Computed values

1. gaseous AlC6H16N in the saturated vapor over solid Al2(NiPr2)2H4, molecular crystal, space group C2/c, 2 formula units per primitive cell: r²SCAN+rVV10//rev-vdW-DF2 (remark: the same calculation in rev-vdW-DF2 missed its lab check on differences between like compounds; melting and decomposition are ignored) y_i at T_sat(1 Torr) 0.00011
2. gaseous Ti2(dmae)4(C2H4O2)2 in the saturated vapor over solid Ti2(dmae)4(C2H4O2)2 (C2H4O2 has SMILES [O-]CC[O-]), molecular crystal, space group P-1, 1 formula unit per primitive cell: r²SCAN-D4//rev-vdW-DF2 (remark: the same calculation in rev-vdW-DF2 missed its lab check on differences between like compounds; melting and decomposition are ignored; this method overstates metal-organics' vapor pressures, on average over tenfold) y_i at T_sat(1 Torr) 0.13
3. gaseous Ti2(OiPr)4Cl4 in the saturated vapor over solid Ti2(OiPr)4Cl4, molecular crystal, space group P21/c, 2 formula units per primitive cell: PBE0-D4//rev-vdW-DF2 (remark: the same calculation in rev-vdW-DF2 missed its lab check on differences between like compounds; melting and decomposition are ignored; this method overstates metal-organics' vapor pressures, on average over tenfold; a very soft mode may overstate the entropy and pressure) y_i at T_sat(1 Torr) 2.2e-07